PBEsol run on rhombohedral Zn3BeS4 in R3m finished: energy per atom referenced to the P-43m structure = 17.66 meV per atom